Computed values

r2SCAN+U run on K11 Li1 Mn4 O16 (I-42m, no. 121) finished: E_f = -1.83 eV atom⁻¹
r2SCAN+U+rVV10 run on Cs2RbNiBr6 (P-3m1) finished: E_f = -1.34 eV atom⁻¹
r2SCAN run on As4 La2 Mg1 Rh3 (P-4m2, no. 115) finished: E_f = -1.05 eV atom⁻¹
r2SCAN+rVV10 run on Tl3SmSb2Se6 (C2/m) finished: E_f = -0.79 eV atom⁻¹